Simulation summary

monolayer NbOF₂ (NbOI₂ type), antipolar configuration, cell rows with alternating polarization, in-plane lattice fixed to the polar form by r²SCAN+rVV10 (remark: not checked against measurements) -> energy change on going from the polar form to this one -6.7 meV per 8-atom cell
an NbOI2-type monolayer of TiOBr2, in a form with the cell's two metals shifted opposite ways, on its own relaxed lattice by r2SCAN (remark: not checked against measurements) -> energy change on going from the polar form to this one 2.24 meV per 8-atom cell
monolayer of NbOI₂-type NbOClI (Cl and I on alternate bridges, with the metals paired across Cl), in a form with the cell's two metals shifted opposite ways, on its own relaxed lattice by r2SCAN (remark: not checked against measurements) -> energy change on going from the polar form to this one 4.14 meV per 8-atom cell
an NbOI2-type monolayer of NbOI2, at -1% biaxial strain, in a form with no polar shift, on the polar form's lattice by LDA (remark: not checked against measurements; it has no polar well) -> energy change on going from the polar form to this one 0.0 meV per 8-atom cell
an NbOI2-type monolayer of TiOCl2, in a form with no polar shift, on its own relaxed lattice by r2SCAN (remark: not checked against measurements) -> energy change on going from the polar form to this one 134.94 meV per 8-atom cell